Sc at the Σ7 (321)[-111] STGB of bcc Mo (solute coverage of one atom per 0.93 nm²) was studied in r2SCAN (remark: only its sign was checked against measurements), where its Rice-Wang change in cleavage work per impurity atom (negative when embrittling), impurity at its minimum-energy site on either cleaved surface equals -0.51 eV and its ΔW_sep (solute at its lowest-energy fracture-surface site) equals -0.09 J m⁻².

Within r2SCAN, H_i-Al_La in hexagonal lanthanum(III) oxide (No. 164) (charge -1, Cs symmetry, local vibrational mode: the 5th highest of 7) is found to have a KE(defect Al)/KE(mode) of 0.44, a proportion of the vibrational mode's kinetic energy carried by an O neighbour 1.79 Å away from the Al of the defect (greater share of 2 such neighbours) of 0.28, a kinetic energy distribution (KED) fraction for the more weakly contributing of 2 O atoms located 1.79 Å from the defect Al of 0.23 and an angle between the c axis and the displacement of the defect Al atom of 90 degrees.

Within r2SCAN+rVV10, the band of the bend of OH bonded to Si (mixed with the Si-O stretch of OH bonded to Si; motion of the slab's own bonds; the lower in wavenumber of 2 such; 2 modes per cell) at the reacting site after the step La-O-H* + HfCl4 → La-O-HfCl3* + HCl (earlier: LaCp3 binds at O-H and loses Cp as CpH, then H2O replaces the grafted group's Cp with OH, releasing CpH (twice)) on Q³ α-cristobalite SiO2(101) surface (4.9 SiOH nm⁻²) (cell area 1.6 nm²) (remark: the product may have lower forms; less sure, as it couples to atoms that were held) is found to have a weight of the assigned motion in the band of 37 %.

Within DD-PBE0 on HSE06 geometries, H_i-La_Zr in zircon (ZrSiO4) (charge -1, spin 1/2, about C1 symmetry, nucleus: La with 8 O at 2.31 to 2.57 Å, part of the defect, 3.74 Å from the atom with the most spin) (remark: hardly checked against measurements for such a metal; this charge is never the stable one; the isotropic part lacks core polarization) is found to have a ¹³⁹La isotropic hyperfine coupling constant of -0.61 MHz and an anisotropic HF constant b of ¹³⁹La (defined by A∥ = a + 2b) of 0.31 MHz.

Within r2SCAN+rVV10, the removal of one surface atom as NH3(g) on a-Si2N2O surface with 1.7 NH2, 3.4 OH and 3.4 NH per nm², after 6.8 HCl per nm² have adsorbed (1.18 nm² surface cell) (remark: not checked against measurements; a rebuilt layer, which a real surface needn't reach; an upper bound; one patch of a glass that a learned potential made; the starting surface has a lower form) is found to have a minimum removal energy over the sites sampled, any ligands coming from the surface of 1.65 eV.

A Zn atom (bonded to 4 O; 3.38 Å from the defect) at an O vacancy holding two H (charge +2; as one H on metal and a hydroxyl; the missing O was bonded to 1 Ga and 3 Zn; nearest metals Ga at 1.7 Å, Zn at 2.1 Å, Zn at 2.3 Å, Zn at 2.9 Å and Ga at 3.4 Å) in amorphous GaZnO_x (Ga/Zn = 1/2) was studied in HSE06 on r2SCAN geometries (remark: such values missed their lab check; a learned potential made the glass), where its C_Q (e²qQ/h) of ⁶⁷Zn equals 21.2 MHz.

Within DD-r2SCAN, H_i-O_C in 4H-carborundum (No. 186) (cubic-like C lattice site (k), N↑ − N↓ = 0 at charge +1 and 1 at charge 0 (moments in μB), local-minimum but not lowest-energy structure at charge +1) is found to have a (+/0) charge transition level above the VBM of 3.00 eV and a donor ionization energy (+/0) of 0.51 eV.

La-substituted rutile TiO2 (16-f.u. supercell, 2 La_Ti, 1 oxygen vacancy) (minimum-energy configuration among those tried, relaxed to σ = 0, SG P1, ideal rutile axes a ≤ b, one domain, 0 K, constant strain) was studied in PBEsol (remark: the same calculation in r2SCAN+rVV10 missed its lab check; the rutile cell is partly reconstructed; the rutile cell can't hold a distortion that may lower it; a very soft mode makes the permittivity uncertain along one axis; the cell is polar, so this may be a frozen ferroelectric's response; undoped rutile TiO2 comes out much too soft), where its average total (electronic + ionic) dielectric constant equals 112, its total (electronic + ionic) dielectric constant along a equals 69.8, its static dielectric tensor component εbb equals 80.8 and its static relative permittivity along the c axis equals 186.

Within HSE06, near-interface N_O plus H in an a-HfO2/a-In2O3 stack (0.6 Å from interface 1 on the amorphous In2O3 side) (remark: one site in one model; includes a wider rearrangement of the stack; a lower state of another sort isn't counted; the passivant doesn't stay bonded at the defect; an unsure charge correction; its depth differs with its charge; not checked against measurements) is found to have a DFT reaction energy of passivation against H2 molecules, EF at mid-gap in amorphous In2O3 (negative values exothermic) of -2.14 eV.

Within r2SCAN+rVV10, the reaction Sb(CH3)3(g) → Sb(CH3)2* + CH3* (dissociative adsorption) at the two atoms of one dimer (bare As and bare As) on c(4×4)β reconstruction of clean GaAs(001) (central member of a block of dimers, supercell area 1.28 nm²) is found to have a R(Sb-As) in the transition-state geometry, new bond of 5.06 Å, a R(C-As) in the transition-state geometry, new bond of 2.31 Å, a transition-state interatomic distance of the Sb–C bond broken in the reaction of 2.80 Å and a lower bound on the imaginary vibrational wavenumber of the transition state of 546 cm-1.

Within r2SCAN, an ordered alloy with Ti on 1 of 16 Si sites in Si (Fd-3m) (neutral Si15Ti cell of symmetry F-43m) (remark: good to about 1 Å³) is found to have a volume change per Ti atom relative to the pure host of 9.5 Å³.

Within RPBE, Ga at the coincidence interface of Cu(111) with bcc Ta(110) (one solute atom per 0.78 nm², matched at 14:10 surface cells, rotated by 10.2°, Ta strained by 3.1% and -2.7%) (remark: the same calculation in r2SCAN missed its lab check; an idealized interface, with no sites tried inside the Ta; the conductor would break within itself first) is found to have a Rice-Wang change in cleavage work per impurity atom (negative when embrittling), impurity left on the Ta side of the cleaved interface of 0.02 eV.

Within r2SCAN+rVV10, the band of the Al-O stretch of O bonded to two Al and Hf (one mode per cell) at the reacting site after the step HfCl4 → HfCl3* + Cl* on α-Al2O3(0001) surface without adsorbates (cell area 1.4 nm²) (remark: other bonds also changed, which the equation doesn't show; the product may have lower forms) is found to have a bond length averaged over the stretching bonds of 1.783 Å and a longitudinal Cartesian force constant between the bonded atoms of 12.8 eV/Å².

Within harmonic transition-state theory on rev-vdW-DF2, the decomposition of *CH2NH2 to *CH2 and *NH2 over ScSi(010) terminated by both Sc and Si (lattice constants c < a < b) (remark: this method missed its lab check on barriers) is found to have a log10(k1/s⁻¹), forward step, T = 200 °C of 1.7, a log10(k1/s⁻¹), forward step, T = 300 °C of 3.9, a log10(k1/s⁻¹), forward step, T = 400 °C of 5.4 and a log10 kb (s⁻¹ per site, unit coverages) at 300 °C of -2.5.

Within r2SCAN on HSE06 geometries, Si_B-O_N in hexagonal boron nitride (at the measured lattice, charge -1, spin 1/2, about C1 symmetry, nucleus: Si with 2 N at 1.76 to 1.78 Å, part of the defect and with the most spin) (remark: this charge is never the stable one) is found to have a N↑ − N↓ in the atom's Voronoi cell of 0.485 electrons.

Within r2SCAN, the point defect Li_La in rhombohedral lanthanum aluminum oxide is found to have a Bader charge on Li for defect charge state q = 0 of 0.92 e and a Bader charge on Li for defect charge state q = -2 of 0.93 e.

Within r2SCAN ΔSCF on r2SCAN+rVV10 geometries, a surface Hf atom (bonded to 4 O, 2 F and H; 1.1 Å below the adsorbate-free surface's top heavy atom) beside intact adsorbed Si2H6 on fluorine-terminated m-HfO2(001) with a bridging F density of 7.6 nm⁻² (adsorbate coverage of 0.95 per nm²) (remark: its lab check passed, but had no case like this; one of several forms of this termination; the surface is metastable, as it has a lower form; less sure for a transition metal in a compound) is found to have a hafnium 4f7/2 core-electron binding energy shift (ΔCEBE) from the same level in the substrate of 0.10 eV, an initial-state contribution to the substrate-referenced hafnium 4f7/2 binding-energy shift of -0.12 eV and a ΔBE_final(Hf 4f7/2) vs. substrate peak of 0.22 eV.

the aqueous cleavage of the Si-O bond of Si(C(CH3)3)(OH)2-OSiH3 (a cluster model of a low-k film or a silane's monolayer) by acid hydrolysis with H3O⁺ (microsolvated by 3 extra waters, 1 mol/L etchant, associative route) was studied in ωB97M-V/SMD//B3LYP-D4 (remark: this method missed its lab check; probably too high, as the hydronium must stay beside the bond), where its electronic energy of the pre-reaction complex with respect to the separated reactants equals -41.2 kJ mol⁻¹, its E_elec rel. to isolated reactants (TS1, Si-O formation, 2 × H transfer) equals 27.8 kJ mol⁻¹, its electronic energy of the intermediate adduct with respect to the isolated reactants equals 23.5 kJ mol⁻¹, its Eel(TS2, Si–O cleavage) − Eel(separated reactants) equals 24.5 kJ mol⁻¹ and its electronic energy of the product complex relative to the isolated reactants equals -21.6 kJ mol⁻¹.

Within rev-vdW-DF2, solid Mo(C2HF2N)(CO)5 (C2HF2N has SMILES [C-]#[N+]C(F)F) (molecular crystal, space group P-1, 2 formula units per primitive cell, hypothetical packing copied from the Cr analogue) (remark: this method missed its lab check on differences between like compounds; melting and decomposition are ignored; this method overstates metal-organics' vapor pressures, on average over tenfold; a very soft mode may overstate the entropy and pressure; this functional's sublimation energies depend on the pseudopotentials) is found to have a log10 VP (Pa, -25 °C) of 1.3.

Within PBE0-D3(BJ)//ωB97X-D3(BJ), the protonolysis reaction SiI3OCH3(g) + HI(g) → SiI4(g) + CH3OH(g) is found to have a ΔHr(T = 298 K) of 28.6 kJ mol⁻¹.

A vanadium dopant on a ruthenium site in Al3Ru2 (No. 139) was studied in optB86b-vdW on r2SCAN geometries (remark: not checked against measurements), where its dissolution energy of V with elemental bulk V and Ru as reference states equals 1.49 eV.

the reaction Ti(cyclo[CCHCHCHCH])(CH3)2(Cp)* → Ti(CH3)2(Cp)* + cyclo[CCHCHCHCH]* on Si-terminated TiSi(210) (axes b < c < a) was studied in r2SCAN+rVV10//rev-vdW-DF2 (remark: this method puts whole depositions too far uphill; an adsorbate's ring lies on the surface, and has nearly left its metal), where its ΔE_rxn (species adsorbed separately) equals -0.68 eV.

the reaction Rh(EtCp)(chd)* → Rh(chd)* + (EtCp)* on Rh(111) precovered with 7.6 CO per nm² (1.57 nm² cell, chd: 1,3-cyclohexadiene) was studied in rev-vdW-DF2 (remark: this method missed its lab check on clean surfaces' barriers; a lower path may have been missed; DFT didn't follow the whole path), where its activation barrier relative to the adsorbed reactant equals 0.43 eV.

the reaction Co(CO)4* → Co(CO)3* + CO* on Si-terminated CoSi2(111) precovered with 5.4 CH3 per nm² (1.12 nm² cell) was studied in harmonic transition-state theory on r2SCAN+rVV10//rev-vdW-DF2 (remark: the same calculation in rev-vdW-DF2 missed its lab check on clean surfaces' barriers; the surface itself rearranges; only an estimate, as no saddle converged; may be too fast, as any rise to the separated fragments isn't counted), where its log10(k1/s⁻¹), forward step, T = 200 °C equals 9.5, its log10(k1/s⁻¹), forward step, T = 300 °C equals 10.2 and its log10(k1/s⁻¹), forward step, T = 400 °C equals 10.6.